PBEsol run on tetragonal MoV8 in I4/mmm (remark: without LO-TO splitting) finished: highest zone-center phonon frequency = 260 cm-1
PET-OMat-S (machine-learned potential) run on orthorhombic BiMoO4 in Pnc2 (remark: without LO-TO splitting) finished: highest zone-center phonon frequency = 720 cm-1
PET-OMat-S (machine-learned potential) run on Li2Ba2PSb in P-6m2 (remark: without LO-TO splitting) finished: highest zone-center phonon frequency = 370 cm-1
EAM (force field) run on D022 MoNi3 in I4/mmm (remark: without LO-TO splitting) finished: highest zone-center phonon frequency = 292 cm-1
PET-OMat-S+D3(BJ) (machine-learned potential) run on monoclinic Al3GaInSb5 in Cm (remark: without LO-TO splitting) finished: highest zone-center phonon frequency = 320 cm-1
PBEsol run on orthorhombic Ga2Pd2PtRh in Pmc21 (remark: without LO-TO splitting) finished: highest zone-center phonon frequency = 242 cm-1
MACE-MPA-0 (machine-learned potential) run on HfTa2Nb2C5 in C2/m (remark: without LO-TO splitting) finished: highest zone-center phonon frequency = 643 cm-1
PET-OMat-S (machine-learned potential) run on orthorhombic Tl2KBr3 in Immm (remark: without LO-TO splitting) finished: highest zone-center phonon frequency = 104 cm-1
PET-OMAD-S+D3(BJ) (machine-learned potential) run on tetragonal CuAg2PS4 in I-4 (remark: without LO-TO splitting) finished: highest zone-center phonon frequency = 486 cm-1
MACE-MPA-0 (machine-learned potential) run on tetragonal LaSrSi4 in I-4m2 (remark: without LO-TO splitting) finished: highest zone-center phonon frequency = 374 cm-1
SevenNet-l3i5 (machine-learned potential) run on monoclinic Cu3AuPd in C2/c (remark: without LO-TO splitting) finished: highest zone-center phonon frequency = 216 cm-1
PET-MAD-S 1.6+D3(BJ) (machine-learned potential) run on monoclinic GaIn5TeSe5 in Cm (remark: without LO-TO splitting) finished: highest zone-center phonon frequency = 254 cm-1
MACE-MPA-0 (machine-learned potential) run on cubic RhNbTaTi in F-43m (remark: without LO-TO splitting) finished: highest zone-center phonon frequency = 202 cm-1
MACE-MPA-0 (machine-learned potential) run on orthorhombic In2La3 in Immm (remark: without LO-TO splitting) finished: highest zone-center phonon frequency = 119 cm-1
SevenNet-l3i5 (machine-learned potential) run on trigonal CuNiBa6 in P-31c (remark: without LO-TO splitting) finished: highest zone-center phonon frequency = 126 cm-1
MACE-MPA-0 (machine-learned potential) run on monoclinic Al5GaMn4 in C2/m (remark: without LO-TO splitting) finished: highest zone-center phonon frequency = 305 cm-1